Computed values

| Crystal | Case | Functional | Remark | ZPE correction to the energy of the reactant complex (relative to the isolated molecule and pristine glass) [eV] | ZPVE contribution to the reaction energy ΔE_r (w.r.t. the gas-phase reactant and guest-free glass) [eV] |
|---|---|---|---|---|---|
| non-crystalline Ga2O3 | reaction Ga-O + NH3 → Ga-NH2 + H-O of one molecule with one Ga-O bond, one bond chosen as representative, 2.01 Å long, coordination 6 O at the attacked Ga and 3 Ga at the leaving O, angles to the bond at that O 112° and 136° | r2SCAN+rVV10 | a learned potential made the glass; other bonds change too; includes a lasting rearrangement of the glass | 0.19 | 0.13 |